Calculated properties

Crystal & Symmetry & Theory & Remark & Magnetic moment per atom [Bohr magnetons per atom] \\
\hline
chalcopyrite BeSnP2 & - & r2SCAN meta-GGA & - & 0.0 \\
Au8WTcSb6F48 & No. 2 & r²SCAN+rVV10 & the magnetic order is undecided & 0.0 \\
Li2NH & No. 62 & r2SCAN meta-GGA & - & 0.0 \\
GaAl31Sb38 & R3 & r²SCAN+rVV10 & - & 0.0 \\
Cd4Be3Si3O12Se & No. 218 & r2SCAN meta-GGA & - & 0.0 \\
KBaMn3As3 & P4/nmm & r²SCAN+rVV10 & - & 0.0 \\
YAgZnF6 & No. 143 & r2SCAN meta-GGA & - & 0.0 \\
Fe10Pd17Al3 & Cmmm & r2SCAN meta-GGA & - & 1.2 \\
orthorhombic CaHfO3 & Pnma & HSE06 hybrid DFT & - & 0.0 \\
CsNO3 & R3m & HSEsol & - & 0.0 \\
Sc2TiO5 & No. 36 & r2SCAN meta-GGA & - & 0.0 \\
Ba2PbWO6 & No. 12 & HSEsol & - & 0.0 \\